First-principles data

According to PBEsol on rescaled r²SCAN geometries, the Cu-N pair (Cu on Ir's site and interstitial N) in Ir (Fm-3m) (108-site supercell, 3.20 Å apart, sharing 2 host neighbours, N beside 4 Ir) (remark: not checked against measurements) has a binding energy (positive for attraction) of 0.087 eV.
At the PBEsol on HSE06 geometries level, substitutional W on the Ga site (W$_{\mathrm{Ga}}$) in IGZO (#10) (Ga and Zn ordered in rows, charge +2, spin 1/2, about Cs symmetry, nucleus: In with 6 O at 2.12 to 2.29 Å, 3.69 Å from the atom with the most spin, mean of 2 alike) (remark: sensitive to the k-mesh; the isotropic part lacks core polarization) shows an A$_{iso}$(¹¹⁵In) of 149 MHz and a ¹¹⁵In dipolar hyperfine coupling T (A∥ = A$_{iso}$ + 2T) of 1.76 MHz.
According to harmonic transition-state theory on optB88-vdW//rev-vdW-DF2, the loss of one Cl atom from adsorbed SiCl$_3$F to the Co/Si-terminated CoSi$_2$(110) surface, leaving SiCl$_2$F* and Cl* (remark: the same calculation in rev-vdW-DF2 missed its lab check on barriers) has a log₁₀ of the forward rate constant k$_f$ (s⁻¹) at 200 °C of 6.6, a log₁₀ of the forward rate constant k$_f$ (s⁻¹) at 300 °C of 7.6, a log₁₀ of the forward rate constant k$_f$ (s⁻¹) at 400 °C of 8.2, a base-10 logarithm of the per-site reverse rate constant in s⁻¹ at 300 °C and unit coverages of 0.8 and a log10 of the reaction probability per gas-surface collision at 300 °C of -4.4.
According to HSE06, the F–Al complex (F$_{\mathrm{O}}$–Al$_{\mathrm{Si}}$) in zircon-type hafnium silicate (charge +1, spin 1/2, about C1 symmetry, nucleus: O with 1 Si at 1.63 Å and 2 Hf at 2.11 to 2.32 Å, 2.79 Å from the atom with the most spin) has an isotropic ¹⁷O HFCC of -5.09 MHz, a ¹⁷O anisotropic HFCC A$_{aniso}$ (A∥ = A$_{iso}$ + 2A_aniso) of -6.36 MHz, an e²qQ/h for ¹⁷O of 2.98 MHz, an asymmetry parameter η of 0.86, a net spin within the atom's Voronoi cell of 0.034 electrons and a spin-up minus spin-down s occupation in the atom's PAW sphere of 0.001 electrons.